DFT results

With HSE06 on r2SCAN geometries, we obtain for an O atom (bonded to 2 In, 1 Ga and 1 Zn; 3.98 Å from the defect) at interstitial H (charge +1; as a hydroxyl; nearest metals In at 2.4 Å, In at 2.6 Å, Ga at 3.0 Å, In at 3.1 Å and In at 3.3 Å) in In-Ga-Zn oxide (amorphous, 3:2:1 metal atomic ratio) (remark: such values missed their lab check; a learned potential made the glass) a ¹⁷O quadrupole coupling C_Q (eQV_zz/h) of 2.97 MHz.
Calculations on an O atom (bonded to 3 In and 1 Ga; 3.10 Å from the defect) at an O vacancy holding two H (charge +2; as one H on metal and a hydroxyl; the missing O was bonded to 3 In and 1 Zn; nearest metals In at 2.1 Å, In at 2.3 Å, Zn at 2.3 Å, In at 2.6 Å and Ga at 3.3 Å) in In-Ga-Zn oxide (amorphous, 4:1:1 metal atomic ratio) with HSE06 on r2SCAN geometries (remark: such values missed their lab check; a learned potential made the glass) yield a ¹⁷O quadrupole coupling C_Q (eQV_zz/h) of 3.18 MHz.